r2SCAN+rVV10 gives the (01-18) surface of ZnGaPS [R3m] a surface energy of 0.87 J/m2.

r2SCAN predicts that orthorhombic Mn$_{2}$FeSn$_{3}$ [Cmmm, no. 65] has a computed band gap of 0.00 eV.

HSE06 gives CaLa4Si3O13 [P63] a computed band gap of 6.49 eV.

r2SCAN predicts that monoclinic Ca$_{5}$CdO$_{6}$ [C2/m, no. 12] (temperature: 300, grain: 20) has a lattice thermal conductivity along c at 300 K by the Boltzmann equation in r2SCAN of 8.52 W/(m K).

r2SCAN with independent particles and HSE06's gap, at long wavelengths predicts that monoclinic KTaOBr$_{4}$ [C2, no. 5] has a long-wave birefringence by independent particles of 0.141 and a long-wave refractive index by independent particles of 2.00.

r2SCAN gives orthorhombic Sr$_{2}$YO$_{3}$ [Immm, no. 71] a density of 5.49 g/cm³, an energy above competing phases of 146 meV/atom, a cohesive energy of 5.67 eV/atom and a states at Fermi level of 0.23 per eV per atom.

Boltzmann equation in r2SCAN predicts that Ba2Zr7O16 [R-3] has a share of the lattice thermal conductivity that is tunnelling between modes at 300 K by the Boltzmann equation in r2SCAN of 14.00 %, a ratio of the best direction's lattice thermal conductivity to the worst's at 300 K by the Boltzmann equation in r2SCAN of 1.33, a lattice thermal conductivity in r2SCAN at 300 K in the worst direction of 4.50 W/(m K), a mean width of the phonons, as a share of their frequency, at 300 K by the Boltzmann equation in r2SCAN of 2.60 % and a mean lattice thermal conductivity at 300 K by the Boltzmann equation in r2SCAN of 4.95 W/(m K).

r2SCAN+rVV10 predicts that monoclinic SrCa$_{5}$O$_{6}$ [C2/m, no. 12] has a net magnetic moment of 0.00 μB/atom.

r2SCAN gives monoclinic AgZn(SeO$_{4}$)$_{2}$ [C2/m, no. 12] a net magnetic moment of 0.00 μB/atom.

r2SCAN predicts that alpha-germanium(IV) nitride has an electronic permittivity by r2SCAN of 4.78.

r2SCAN predicts that the (101) surface of AgHg2AlTe4 [I-42m] (remark: perhaps lowered by a distortion) has a surface energy of 0.22 J/m2.

r2SCAN, from the optical spectrum predicts that Fe3Pd8 [C2/m] has a plasma energy of the free electrons of 4.64 eV.